DFT results

| Crystal | Method | Remark | Result |
|---|---|---|---|
| Al0.4375Ga0.5625As0.25Sb0.75/In0.0625Al0.5625Ga0.375Sb on InAs(001) | HSE06 with spin–orbit coupling | - | conduction-band edge of In0.0625Al0.5625Ga0.375Sb above that of Al0.4375Ga0.5625As0.25Sb0.75 0.233 eV; valence-band edge of Al0.4375Ga0.5625As0.25Sb0.75 above that of In0.0625Al0.5625Ga0.375Sb -0.067 eV; computed energy gap of Al0.4375Ga0.5625As0.25Sb0.75 1.042 eV; computed energy gap of In0.0625Al0.5625Ga0.375Sb 1.207 eV |
| Hg0.375Cd0.625Te/MgTe on Zn0.0625Cd0.9375Te(001) | HSE06 with spin–orbit coupling | - | conduction-band edge of MgTe above that of Hg0.375Cd0.625Te 1.484 eV; valence-band edge of Hg0.375Cd0.625Te above that of MgTe 0.879 eV; computed energy gap of Hg0.375Cd0.625Te 0.599 eV; computed energy gap of MgTe 2.962 eV |
| CdSe/HgCdSe (Hg fraction 0.5) heterojunction, strained to Hg0.0625Cd0.9375Se (110) | HSE06 with spin–orbit coupling | - | conduction-band edge of Hg0.5Cd0.5Se above that of CdSe -0.569 eV; valence-band edge of CdSe above that of Hg0.5Cd0.5Se -0.299 eV; computed energy gap of CdSe 1.385 eV; computed energy gap of Hg0.5Cd0.5Se 0.517 eV |
| InAlAs (In fraction 0.5)/InAlP (In fraction 0.8125) heterojunction, strained to InP (001) | HSE06 with spin–orbit coupling | - | conduction-band edge of In0.8125Al0.1875P above that of In0.5Al0.5As 0.025 eV; valence-band edge of In0.5Al0.5As above that of In0.8125Al0.1875P 0.221 eV; computed energy gap of In0.5Al0.5As 1.429 eV; computed energy gap of In0.8125Al0.1875P 1.676 eV |
| Al0.1875Ga0.8125P/Al0.5Ga0.5P on GaP(001) | HSE06 with spin–orbit coupling | - | conduction-band edge of Al0.5Ga0.5P above that of Al0.1875Ga0.8125P -0.196 eV; valence-band edge of Al0.1875Ga0.8125P above that of Al0.5Ga0.5P 0.176 eV; computed energy gap of Al0.1875Ga0.8125P 2.233 eV; computed energy gap of Al0.5Ga0.5P 2.213 eV |
| InAlP (In fraction 0.375)/CdMgS (Cd fraction 0.5625) heterojunction, strained to Al0.9375Ga0.0625As (110) | HSE06 with spin–orbit coupling | this method failed a lab check: barrier for electrons | conduction-band edge of Cd0.5625Mg0.4375S above that of In0.375Al0.625P -0.360 eV |
| GaAsP (P fraction 0.4375)/InAlP (In fraction 0.75) heterojunction, strained to GaAs (001) | HSE06 with spin–orbit coupling | - | conduction-band edge of In0.75Al0.25P above that of GaAs0.5625P0.4375 -0.042 eV; valence-band edge of GaAs0.5625P0.4375 above that of In0.75Al0.25P 0.372 eV; computed energy gap of GaAs0.5625P0.4375 1.672 eV; computed energy gap of In0.75Al0.25P 2.002 eV |
| BaSn0.75Ti0.25O3/KTaO3 heterojunction, strained to BaSn0.75Ti0.25O3 (001) | a dielectric-dependent hybrid with spin–orbit coupling | this method failed a lab check: barrier for electrons | conduction-band edge of KTaO3 above that of BaSn0.75Ti0.25O3 -0.305 eV |